{"formula": "gallium(II) sulfide", "case": "2D form", "xc": "r2SCAN meta-GGA", "valence band maximum below the vacuum level [eV]": 6.5}
{"formula": "SnAs2Se4", "case": "2D form", "xc": "rev-vdW-DF2", "remark": "doubtful", "valence band maximum below the vacuum level [eV]": 5.5}
{"formula": "BiScSeTe2", "case": "2D form, +4.8% uniaxial strain along a shortest lattice vector", "xc": "DFT (PBEsol)", "valence band maximum below the vacuum level [eV]": 5.5}
{"formula": "PbSe", "case": "sheet, +1.2% biaxial strain in its plane", "xc": "LAK", "valence band maximum below the vacuum level [eV]": 4.6}
{"formula": "Ga2TeSe", "case": "sheet, +1% biaxial strain in its plane", "xc": "r2SCAN meta-GGA", "remark": "doubtful", "valence band maximum below the vacuum level [eV]": 6.0}
{"formula": "Ge2SSe", "case": "sheet", "xc": "DFT (PBEsol)", "valence band maximum below the vacuum level [eV]": 4.4}
{"formula": "MoO3", "case": "sheet", "xc": "TPSS", "valence band maximum below the vacuum level [eV]": 8.6}
{"formula": "In5GaSe6", "case": "sheet, +1.2% biaxial strain in its plane", "xc": "HSE06@PBE", "valence band maximum below the vacuum level [eV]": 6.3}
{"formula": "HfSnSe4", "case": "2D form", "xc": "HSE06 hybrid DFT", "remark": "doubtful: the step to a band edge, which was taken from another method's bands, may not hold here", "valence band maximum below the vacuum level [eV]": 6.3}
{"formula": "WMoSe4", "case": "sheet", "xc": "LAK", "valence band maximum below the vacuum level [eV]": 5.3}
{"formula": "InB2N3", "case": "2D form, +3% uniaxial strain in its plane, at right angles to a shortest lattice vector", "xc": "DFT (PBE)", "valence band maximum below the vacuum level [eV]": 5.2}
{"formula": "indium(I) chloride", "case": "2D form, on the lattice of InBr", "xc": "DFT-LDA", "valence band maximum below the vacuum level [eV]": 5.4}